DFT results

[ωB97X-D3(BJ)] gaseous LaCl3(OMe2)⁻, doublet, anion of: trichloro(dimethyl ether)lanthanum: zero-point energy = 2.298 eV
[DFT (LDA)] ZrO₂:Y (Pca2₁, Y on 12.5% of cation sites, 3.12% of O sites vacant for charge balance), dopants filling adjacent (010) cation planes in turn, σ = 0, Zr₂₈Y₄O₆₂ supercell (remark: the polar phase is strongly distorted): mean static permittivity (at fixed strain) = 36.4, mean optical permittivity = 5.30, static permittivity along the long axis a (at fixed strain) = 24.0, static permittivity along b (at fixed strain) = 28.8, static permittivity along the polar axis c (at fixed strain) = 56.3
[PBEsol on HSE06 geometries] diamond (carbon), oxygen–vacancy pair, charge 0, spin 1, about C3v symmetry, nucleus: C with 3 C at 1.49 to 1.50 Å, with the most spin, mean of 3 alike: isotropic ¹³C hyperfine coupling a = 113 MHz, axial ¹³C hyperfine coupling b (A∥ = a + 2b) = 25.4 MHz, net spin on the atom (in its Voronoi cell) = 0.486 electrons
[ωB97M-V//r2SCAN+rVV10] silicon (100) surface, 2×1 dimer reconstruction, with one chlorine atom on each dimer atom, inhibitor layer of butanethiol (bound by BuSH + Cl* → C4H9S* + HCl), 1.18 nm² surface unit cell (remark: r2SCAN+rVV10 missed its lab check on layers' densities and losses; the full layer is unfavourable at 200 °C and 100 Pa; this layer may not form): reaction energy per added molecule (from 5.9 to 6.8 per nm²) = 0.04 eV
[DFT-HSE06] an O vacancy with added H near the interface of amorphous HfO2 on amorphous InGaZn4O7, 5.4 Å into the amorphous HfO2 from interface 1 (remark: one site in one model; the defect moves or rebonds away from this site; a lower structure may be missing; the passivant doesn't stay bonded at the defect; not checked against measurements): passivation reaction energy (negative if exothermic) exchanging atoms with H2 molecules (Fermi level at mid-gap of amorphous InGaZn4O7) = -2.40 eV
[ωB97M-V//ωB97X-D3(BJ)] capture of a free electron by vapor-phase PO(OH)₂ with dissociation to PO(OH)⁻ + OH (remark: not checked against measurements): thermochemical threshold energy at 0 K = 2.01 eV
[r2SCAN-D4//ωB97X-D3(BJ)] gas-phase ion-pair formation e⁻ + SeH(NHMe) → Se(NHMe)⁺ + H⁻ + e⁻ (remark: not checked against measurements): thermochemical threshold energy at 0 K = 10.11 eV
[rev-vdW-DF2//r2SCAN+rVV10] amorphous SiO2 with 4.1 OH per nm², reaction O-H* + Ru(PhEt)(Et-chd) → O-Ru(PhEt)(Et-chd·H)* (Ru(PhEt)(Et-chd) = (1-ethyl-1,4-cyclohexadiene)(ethylbenzene)ruthenium) at a full inhibitor layer of (dimethylamino)trimethylsilane (bound by SiMe3(NMe2) + H* → SiC3H9* + C2H7N; 2.8 per nm²), 1.45 nm² cell (remark: not checked against measurements; a spectator ligand has slipped on or left its metal; one patch of a glass that a learned potential made; the slab has a lower form): reaction energy (from the separated reactants to the adsorbed products) = 2.46 eV
[harmonic transition-state theory on r2SCAN+rVV10//rev-vdW-DF2] H₂ dissociation (H₂* → 2 H*) on Rh(111) with 3.0 preadsorbed PF₃ per nm², 1.01 nm² surface supercell (remark: the same calculation in rev-vdW-DF2 missed its lab check on clean surfaces' barriers; the slab's lower magnetic state isn't used): log10 of the backward rate constant in s⁻¹ (300 °C, per site at unit coverages) = 8.6, log10 of the reaction probability per collision from the gas (300 °C, if the layer doesn't block it) = 0.0
[DFT-r2SCAN] IGZO (No. 10), substitutional silicon impurity at the gallium site next to a substitutional silicon impurity at the gallium site, Ga and Zn ordered in rows, charge +2, Ci but nearly C2h symmetry, local vibrational mode: the 7th highest of 8 (remark: its lab check passed, but had no case like this): harmonic wavenumber = 805 cm-1, harmonic wavenumber (³⁰Si in place of ²⁸Si at both of the defect's Si) = 801 cm-1
[CCSD(T)//ωB97X-D3(BJ)] gas-phase dissociative ionization e⁻ + isoprene → CH2CHCCH2 + CH3⁺ + 2 e⁻, parent molecule: 2-methyl-1,3-butadiene: thermochemical threshold energy at 0 K = 13.72 eV
[DFT-HSE06] Pca2_1 ZrO₂:Y with 6.25% Y on the cation sublattice and 1.56% compensating plus 3.12% uncompensated V_O on the O sublattice, fully relaxed, one Zr₃₀Y₂O₆₁ special quasirandom structure (SQS), single-domain, x_1 along the long axis and x_3 along P, with P referenced to fluorite (remark: not checked against measurements): piezoelectric constant d33 = -2.3 pm/V, piezoelectric constant d31 = -2.3 pm/V, piezoelectric constant d32 = -2.3 pm/V, piezoelectric constant d15 = -2.4 pm/V, piezoelectric constant d24 = 7.8 pm/V, piezoelectric constant d33,f of a clamped film (along c) = -3.76 pm/V